Simulation summary

Formula, Case, Functional, Remark, Result
"SiO2 (amorphous, surface OH: 4.1 nm⁻²)", "band of the O-H stretch of hydrogen-bonded OH bonded to Hf and Si (one mode per cell) at the reacting site before the step O-H* + O-HfI3* → (O)2HfI2* + HI (earlier: HfI4 binds at O-H and loses I as HI), A_cell = 1.5 nm²", DFT-PBEsol, "not checked against measurements; one small patch, and a learned potential made the glass; rough, from few k-points", IR band intensity per simulation cell (sum over both field directions parallel to the surface) 1400 km/mol
bare Si(001)-2×1, "band of the bend of SiH bonded to three Si (2 modes per cell) at the reacting site after the step GeH4(g) → GeH3* + H* (at the two atoms of one dimer (bare Si and bare Si)), A_cell = 2.4 nm²", r2SCAN+rVV10, not checked against measurements; the product may have lower forms, absolute IR intensity A per cell (E-field perpendicular to the surface) 0.4 km/mol
"InGaZnO4 (amorphous, surface OH: 6.9 nm⁻²)", "band of the bend of OH bonded to Ga (one mode per cell) at the reacting site after the step O-SiH2(NHtBu)* + H2O → O-SiH2(OH)* + tBuNH2 (earlier: SiH2(NHtBu)2 binds at O-H and loses NHtBu as tBuNH2), A_cell = 1.2 nm²", r2SCAN+rVV10, "not checked against measurements; one small patch, and a learned potential made the glass; the product may have lower forms", absolute IR intensity A per cell (E-field perpendicular to the surface) 13 km/mol